compound, case, functional, remark, result
Cl at an interstitial site in amorphous In-Zn oxide (In:Zn = 1:3 at. ratio), "charge -1, as a chloride ion, with Cl bonded to Zn at 2.49 Å, In at 2.83 Å", r2SCAN, a learned potential made the glass, highest harmonic vibrational frequency of the defect atoms (host fixed) 208 1/cm; Bader charge q_Bader of that Cl -0.71 e
N on O's site in amorphous InGaZnO4, "charge -1, as a nitride ion, with N bonded to Ga at 1.82 Å, Ga at 1.84 Å, Zn at 1.90 Å", r2SCAN, a learned potential made the glass, highest harmonic vibrational frequency of the defect atoms (host fixed) 777 1/cm; Bader charge q_Bader of that N -1.53 e
amorphous gallium zinc oxide (1:5 Ga:Zn) with one O replaced by F, "charge -1, as a fluoride ion, with two electrons trapped near it, with F bonded to Zn at 2.06 Å, Zn at 2.15 Å, Zn at 2.33 Å", r2SCAN, "a learned potential made the glass; the ion has left its site, so it's more like an interstitial near a neutral vacancy", highest harmonic vibrational frequency of the defect atoms (host fixed) 300 1/cm; Bader charge q_Bader of that F -0.81 e
fluorine interstitial defect in amorphous In-Ga-Zn oxide of metal composition In:Ga:Zn = 1:1:2, "charge -1, as a fluoride ion, with F bonded to Ga at 2.05 Å, In at 2.15 Å", r2SCAN, a learned potential made the glass, highest harmonic vibrational frequency of the defect atoms (host fixed) 379 1/cm; Bader charge q_Bader of that F -0.80 e
Cl on O's site in amorphous In-Ga-Zn oxide (In:Ga:Zn = 10:1:1), "charge -1, as a chloride ion, with two electrons trapped near it, with Cl bonded to Zn at 2.41 Å, In at 2.55 Å, In at 2.65 Å, In at 2.89 Å", r2SCAN, a learned potential made the glass; in a larger cell the conduction band may take its electrons, highest harmonic vibrational frequency of the defect atoms (host fixed) 248 1/cm; Bader charge q_Bader of that Cl -0.64 e
fluorine interstitial defect in amorphous In-Ga-Zn oxide of metal composition In:Ga:Zn = 1:3:6, "charge -1, as a fluoride ion, with F bonded to Zn at 1.97 Å, Zn at 2.23 Å, In at 2.27 Å", r2SCAN, a learned potential made the glass, highest harmonic vibrational frequency of the defect atoms (host fixed) 422 1/cm; Bader charge q_Bader of that F -0.79 e
chlorine interstitial defect in amorphous In-Ga-Zn oxide of metal composition In:Ga:Zn = 1:3:2, "charge -1, as a chloride ion, with Cl bonded to Zn at 2.37 Å, Ga at 2.60 Å, In at 2.89 Å", r2SCAN, a learned potential made the glass, highest harmonic vibrational frequency of the defect atoms (host fixed) 252 1/cm; Bader charge q_Bader of that Cl -0.69 e
N on O's site in amorphous In-Ga-Zn oxide (In:Ga:Zn = 3:1:1), "charge -1, as a nitride ion, with N bonded to Ga at 1.86 Å, Zn at 1.98 Å, In at 2.18 Å, In at 2.27 Å", r2SCAN, a learned potential made the glass, highest harmonic vibrational frequency of the defect atoms (host fixed) 664 1/cm; Bader charge q_Bader of that N -1.55 e
amorphous indium gallium oxide (1:2 In:Ga) with one O replaced by Cl, "charge +1, as a chloride ion, with Cl bonded to Ga at 2.30 Å, Ga at 2.64 Å", r2SCAN, a learned potential made the glass, highest harmonic vibrational frequency of the defect atoms (host fixed) 292 1/cm; Bader charge q_Bader of that Cl -0.63 e
amorphous gallium zinc oxide (1:1 Ga:Zn) with one O replaced by N, "charge -1, as a nitride ion, with N bonded to Ga at 1.86 Å, Zn at 1.89 Å, Zn at 1.90 Å, Zn at 1.94 Å", r2SCAN, a learned potential made the glass, highest harmonic vibrational frequency of the defect atoms (host fixed) 701 1/cm; Bader charge q_Bader of that N -1.55 e
"nitrogen incorporated in place of oxygen in an amorphous oxide of In, Ga and Zn in the atomic ratio 1:4:1", "charge -1, as a nitride ion, with N bonded to Ga at 1.83 Å, Ga at 1.98 Å, Ga at 2.01 Å, In at 2.21 Å", r2SCAN, a learned potential made the glass, highest harmonic vibrational frequency of the defect atoms (host fixed) 765 1/cm; Bader charge q_Bader of that N -1.61 e
"fluorine incorporated in place of oxygen in an amorphous oxide of In, Ga and Zn in the atomic ratio 5:1:6", "charge -1, as a fluoride ion, with two electrons trapped near it, with F bonded to Ga at 1.89 Å, In at 2.37 Å, In at 2.42 Å", r2SCAN, a learned potential made the glass; in a larger cell the conduction band may take its electrons, highest harmonic vibrational frequency of the defect atoms (host fixed) 392 1/cm; Bader charge q_Bader of that F -0.80 e